{"formula": "SnZnMg30O32", "sg": "P4/mmm, no. 123", "case": "temperature: 300, mass of: Zn, mass: 24.3", "xc": "Boltzmann equation in r2SCAN+U, with Zn's mass set to 24.3", "r2SCAN+U Boltzmann-transport lattice thermal conductivity κ_lat at 300 K, averaged over x, y and z, with the mass of one element artificially changed [W/mK]": 10.34, "phonon thermal conductivity κph in the best heat-conducting direction at 300 K with the mass of one atomic species altered (Boltzmann transport, r2SCAN with a Hubbard U correction) [W/mK]": 10.88, "lowest directional κL at 300 K (r2SCAN+U, phonon BTE, one element's mass altered) [W/mK]": 10.07, "ratio of highest to lowest directional lattice thermal conductivity at 300 K from the Boltzmann transport equation with r2SCAN+U and a modified atomic mass for one element": 1.08, "directionally averaged lattice thermal conductivity of the isotopically pure crystal at 300 K from the Boltzmann transport equation using r²SCAN+U, with an altered atomic mass for one element [W/mK]": 10.59, "average phonon linewidth-to-frequency ratio at 300 K from the r2SCAN+U Boltzmann transport equation with the mass of one element modified [%]": 1.38}
{"formula": "MnHgMg6O8", "sg": "P4/mmm, no. 123", "case": "temperature: 300, grain: 20, mass of: Hg, mass: 65.4", "xc": "Boltzmann equation in r2SCAN+U, with Hg's mass set to 65.4", "remark": "without scattering by spins", "r2SCAN+U Boltzmann-transport lattice thermal conductivity κ_lat at 300 K, averaged over x, y and z, with the mass of one element artificially changed [W/mK]": 5.07, "phonon thermal conductivity κph in the best heat-conducting direction at 300 K with the mass of one atomic species altered (Boltzmann transport, r2SCAN with a Hubbard U correction) [W/mK]": 5.54, "lowest directional κL at 300 K (r2SCAN+U, phonon BTE, one element's mass altered) [W/mK]": 4.14, "ratio of highest to lowest directional lattice thermal conductivity at 300 K from the Boltzmann transport equation with r2SCAN+U and a modified atomic mass for one element": 1.34, "directionally averaged lattice thermal conductivity of the isotopically pure crystal at 300 K from the Boltzmann transport equation using r²SCAN+U, with an altered atomic mass for one element [W/mK]": 5.12, "a-axis lattice thermal conductivity at 300 K (BTE, r2SCAN+U, atomic mass of one element modified) [W/mK]": 5.54}
{"formula": "Mo2WO6", "sg": "P4_2/mnm, no. 136", "case": "temperature: 300, mass of: Mo, mass: 183.8", "xc": "Boltzmann equation in r2SCAN+U, with Mo's mass set to 183.8", "remark": "without scattering by spins", "r2SCAN+U Boltzmann-transport lattice thermal conductivity κ_lat at 300 K, averaged over x, y and z, with the mass of one element artificially changed [W/mK]": 27.12, "phonon thermal conductivity κph in the best heat-conducting direction at 300 K with the mass of one atomic species altered (Boltzmann transport, r2SCAN with a Hubbard U correction) [W/mK]": 28.10, "lowest directional κL at 300 K (r2SCAN+U, phonon BTE, one element's mass altered) [W/mK]": 25.16, "ratio of highest to lowest directional lattice thermal conductivity at 300 K from the Boltzmann transport equation with r2SCAN+U and a modified atomic mass for one element": 1.12, "directionally averaged lattice thermal conductivity of the isotopically pure crystal at 300 K from the Boltzmann transport equation using r²SCAN+U, with an altered atomic mass for one element [W/mK]": 28.92, "a-axis lattice thermal conductivity at 300 K (BTE, r2SCAN+U, atomic mass of one element modified) [W/mK]": 28.10}